First-principles data

MgNb$_{2}$O$_{6}$ (magnesium niobate) (Cmmm); PBE; directional harmonic mean hole mass ⟨1/m$_{h}$*⟩⁻¹ 2.286 m₀; energy relative to the P42/mnm ordering 33.13 meV atom⁻¹
ordered Ge$_{0.5}$Si$_{0.5}$C (P-4m2), ε$_{biax}$ = -2.25% in the (001) plane, all other strains zero; GFN1-xTB (tight binding); directional harmonic mean hole mass ⟨1/m$_{h}$*⟩⁻¹ 0.679 m₀; strain energy 16.80 meV atom⁻¹; half-trace of the in-plane stress tensor (compression negative) -10.62 GPa
layered Li$_{2}$MnO$_{3}$, -0.8% uniaxial strain parallel to [010]; CHGNet 0.3.0 (machine-learned potential); strain energy 0.233 meV atom⁻¹; applied uniaxial stress (σ > 0 for tension) -1.184 GPa
GdIr2Cd2Al8 (Cmcm); PBE+U; maximum spin magnetic moment on a single atom 6.930 μB
RuWO5 (Pmma); LDA (remark: doubtful); average DOS within approximately ±0.4 eV of the Fermi level 0.222 states/eV per atom
InAlPAs (R3m); MS2; calculated smallest direct gap 1.038 eV
Cs$_{2}$AuInCl$_{6}$ (Pmn2$_{1}$), at a pressure of 4 GPa; HSE06@PBE; calculated smallest direct gap 2.180 eV
LiMnO$_{2}$ (lithium manganese(III) oxide) (P2/c), shear strain of +1.5% between the [001] and [010] directions; PBE+U; total magnetic moment per atom 0.00 μB per atom
rutile titanium dioxide, ε$_{biax}$ = +1.5% in the (001) plane, all other strains zero; r2SCAN (remark: doubtful); m$_{e}$* 0.89 m₀ [experiment: unstrained TiO2 (anatase, I41/amd): electron mass 1 m_e (approximate)]
hexagonal-diamond germanium (P6$_{3}$/mmc); r2SCAN (remark: doubtful: the gap is so narrow that the bands may be crossed or inverted); calculated smallest direct gap 0.081 eV
LiHg$_{5}$O$_{3}$F$_{5}$ (R3m); SevenNet-0 (machine-learned potential); ΔH$_{f}$ -1.10 eV atom⁻¹
BiCl$_{3}$ (bismuth chloride), ultrathin sheet; PBEsol; directional harmonic mean hole mass ⟨1/m$_{h}$*⟩⁻¹ 8.839 m₀
Cu3GeO4 (Cm); PBE; average DOS within approximately ±0.2 eV of the Fermi level 0.516 states/eV per atom
SnO (Pmn21), +1.5% shear strain between [001] and [100]; PBE+D3(BJ); strain energy 0.314 meV atom⁻¹; tangential stress 0.357 GPa
cubic perovskite cesium cadmium fluoride, +3.6% uniaxial strain parallel to [001]; CHGNet 0.3.0+D3(BJ) (machine-learned potential); volume 18.8 Å^3/atom
Li2AsBiO6 (R3); mBJ; m$_{e}$* 0.75 m₀